Simulation summary

At the PBEsol on HSE06 geometries level, the model's 2 Al atoms bonded to three O and two N in the amorphous Al2O3 in a stack of amorphous Al2O3 film on amorphous Si3N4 (remark: atoms' shifts narrowly missed their lab check; one small model of the interface; the frozen core made Al's shifts 12% off in test molecules) shows an average initial-state binding-energy shift ΔEB of the Al 2p level from its mean in the interior of the amorphous Al2O3 of -0.14 eV, a min. initial-state Al 2p CLS (vs. a-Al2O3 interior average) of -0.51 eV and a max initial-state ΔEB(Al 2p) relative to the average EB inside the amorphous Al2O3 of 0.22 eV.
At the PBEsol on r2SCAN geometries level, the model's 23 Al atoms bonded to four O in the amorphous Al2O3 in a stack of Pt(111)/amorphous Al2O3/Pt(111) stack (remark: atoms' shifts narrowly missed their lab check; one small model of the interface; the shift's zero is unsure by a few tenths of an eV; the frozen core made Al's shifts 12% off in test molecules) shows an Al 2p ΔBE (initial state, mean) vs. the a-Al2O3 average at 3–5.5 Å from the metal of 0.09 eV, a lowest aluminum 2p core-level binding-energy shift (initial state) from the average over the amorphous Al2O3 region 3 to 5.5 Å from the metal of -0.80 eV and a highest Al 2p binding energy shift in the initial-state approximation, relative to the average binding energy in amorphous Al2O3 at 3–5.5 Å from the metal of 0.89 eV.